rhombohedral InCu₂Ag₂(10-11) surface in R-3m, 7.5 Å thin film
functional: LDA
remark: doubtful
density of states within about 0.2 eV of the Fermi level: 0.343 states/eV per atom

rhombohedral Zn₃Ca₂Sr₂ in R-3m
functional: r2SCAN
density of states within about 0.2 eV of the Fermi level: 0.682 states/eV per atom

monoclinic Cu₂AgCa₂ in C2/c
functional: r2SCAN+D3(BJ)
density of states within about 0.2 eV of the Fermi level: 0.417 states/eV per atom

monoclinic NiCuO₂ in C2/m
functional: LDA
density of states within about 0.2 eV of the Fermi level: 0.372 states/eV per atom
mean Fermi velocity: 2.308 10⁵ m/s
spin polarisation near the Fermi level: 47.67 %
largest spin moment on one atom: 1.003 μB

BiTaTi₂, (110) slab, ≈12 Å thick, Bi → As substitution at the outermost Bi sites
functional: HSE06
density of states within about 0.2 eV of the Fermi level: 0.557 states/eV per atom

tetragonal AlZn₂Cu(100) surface in I4/mmm, 7.5 Å thin film
functional: HSE06
remark: doubtful
density of states within about 0.2 eV of the Fermi level: 0.410 states/eV per atom

TiNi2Al5 in I4/mmm
functional: r2SCAN+rVV10
density of states within about 0.2 eV of the Fermi level: 0.295 states/eV per atom

monoclinic Au₂NiLa₂(010) surface in C2/m, 8.0 Å thin film
functional: r2SCAN+rVV10
density of states within about 0.2 eV of the Fermi level: 0.649 states/eV per atom

rhombohedral NiCo₃O₈ in R-3m, two-dimensional crystal, number of layers: 2
functional: r2SCAN+rVV10
density of states within about 0.2 eV of the Fermi level: 0.500 states/eV per atom
spin polarisation near the Fermi level: -98.57 %
largest spin moment on one atom: 0.741 μB

rhombohedral ZnPt₂RhSc₄(10-10) surface in R-3m, 5.3 Å thin film
functional: HSE06
density of states within about 0.2 eV of the Fermi level: 0.592 states/eV per atom

cubic SnCoRuMn(110) surface in F-43m, 8.6 Å thin film
functional: PBEsol
density of states within about 0.2 eV of the Fermi level: 1.034 states/eV per atom
spin polarisation near the Fermi level: 32.21 %
largest spin moment on one atom: 3.360 μB

monoclinic ordered Ga₂S₁.₅Te₁.₅ in Cm
functional: HSE06+D3(BJ)
density of states within about 0.2 eV of the Fermi level: 0.162 states/eV per atom

orthorhombic MoTiHf₂N₂(010) surface in Amm2, 11.2 Å thin film
functional: HSE06
density of states within about 0.2 eV of the Fermi level: 0.392 states/eV per atom

hexagonal Nb₃TaC₂N₂(11-20) surface in P-6m2, 6.0 Å thin film
functional: PBEsol
density of states within about 0.2 eV of the Fermi level: 0.602 states/eV per atom

Y2ScCu3 in P4/mmm, (101) surface, 12.7 Å film
functional: SOGGA
density of states within about 0.2 eV of the Fermi level: 0.723 states/eV per atom

Ti2Cr2C3 in C2/m, (110) surface, 11.3 Å film
functional: r2SCAN
density of states within about 0.2 eV of the Fermi level: 0.587 states/eV per atom

hexagonal Ni₃Ti₃GeSi₂(10-10) surface in P-62m, 21.0 Å thin film
functional: vdW-DF2
density of states within about 0.2 eV of the Fermi level: 0.709 states/eV per atom

tetragonal In₄PdY₅(110) surface in P4/mmm, 5.0 Å thin film
functional: PBEsol
density of states within about 0.2 eV of the Fermi level: 0.902 states/eV per atom

orthorhombic NiMoP(001) surface in Pnma, 10.4 Å thin film
functional: vdW-DF2
density of states within about 0.2 eV of the Fermi level: 0.705 states/eV per atom

tetragonal SnLa₂O in P4/nmm
functional: r2SCAN+D3(BJ)
density of states within about 0.2 eV of the Fermi level: 0.229 states/eV per atom

triclinic Ni₇Co₄Fe(001) surface in P-1, 18.0 Å thin film
functional: LDA
density of states within about 0.2 eV of the Fermi level: 1.173 states/eV per atom
spin polarisation near the Fermi level: -70.00 %
largest spin moment on one atom: 2.718 μB

CoIr₃, (100) slab, ≈8 Å thick, Co → Fe substitution at the outermost Co sites
functional: HSE06
density of states within about 0.2 eV of the Fermi level: 0.564 states/eV per atom
largest spin moment on one atom: 3.609 μB

MgNi3 in P63/mmc, (0001) surface, 8.2 Å film
functional: HSE06
density of states within about 0.2 eV of the Fermi level: 0.254 states/eV per atom
spin polarisation near the Fermi level: -6.28 %
largest spin moment on one atom: 0.998 μB

Hf4IrAu in P4/mmm, (110) surface, 6.8 Å film
functional: MS1
density of states within about 0.2 eV of the Fermi level: 0.966 states/eV per atom

rhombohedral Co₃Fe₄(10-11) surface in R-3m, 10.1 Å thin film
functional: PBEsol
density of states within about 0.2 eV of the Fermi level: 0.714 states/eV per atom
spin polarisation near the Fermi level: -58.28 %
largest spin moment on one atom: 2.936 μB

C49 ZrSi₂
functional: r2SCAN
density of states within about 0.2 eV of the Fermi level: 0.233 states/eV per atom

rhombohedral Ge₃Te₄ in R-3m
functional: r2SCAN+rVV10
remark: doubtful
density of states within about 0.2 eV of the Fermi level: 0.493 states/eV per atom

monoclinic AgFeY₃ in P2₁/m
functional: HSE06
density of states within about 0.2 eV of the Fermi level: 0.741 states/eV per atom

NbTa₂Sc₃C₆, (010) slab, film thickness ca. 14 Å, Miller–Bravais indices {11-20} in the hexagonal parent, Hf substitution at the outermost Sc positions
functional: HISS
density of states within about 0.2 eV of the Fermi level: 0.165 states/eV per atom

rhombohedral InHf₂C(11-20) surface in R3m, 9.8 Å thin film
functional: r2SCAN
density of states within about 0.2 eV of the Fermi level: 0.645 states/eV per atom

rhombohedral ReCsCl₆ in R-3
functional: PBEsol
density of states within about 0.2 eV of the Fermi level: 0.602 states/eV per atom
spin polarisation near the Fermi level: 99.98 %
shear modulus (Hill average): 4.72 GPa
Young's modulus (Hill average): 12.34 GPa
elastic constant C11: 17.21 GPa
elastic constant C12: 7.66 GPa

MnRuCoSi in F-43m, (110) surface, 8.1 Å film
functional: TM
density of states within about 0.2 eV of the Fermi level: 0.729 states/eV per atom
spin polarisation near the Fermi level: 45.56 %
largest spin moment on one atom: 3.464 μB